Simulation summary

Calculations on Sr$_3$SnAt$_2$ (#71) with r2SCAN+rVV10 yield an electron density of states mass of 0.36 m_e, an effective density of conduction states at 300 K of 5.4e+18 per cm³, a distance to the next conduction band of 0.85 eV, a hole mass of 0.34 m_e, a hole density of states mass of 0.62 m_e and an effective density of valence states at 300 K of 1.2e+19 per cm³.
Calculations on Hf2ZrPd4Si4 (Immm) with r2SCAN meta-GGA yield a colour CIELAB (L*) of 74, a colour CIELAB (a*) of 3, a colour CIELAB (b*) of -2 and a colour CIELAB (C*) of 3.
Calculations on C$_{10}$H$_{13}$Cl$_3$N$_4$Ni (#9) with r2SCAN+rVV10 yield a hole mass (along b) of 2.0 m_e and a hole mass (along a) of 3.9 m_e.
With r2SCAN shifted to the HSE06 gap, we obtain for Rh2UO6 (P42/mnm) a refractive index at long wavelengths of 2.79, an electronic permittivity of 7.81, a refractive index at 589 nm of 3.14, a birefringence at long wavelengths of 0.057, a birefringence at 589 nm of 0.010 and an onset of direct absorption at 1 per μm of 2.25 eV.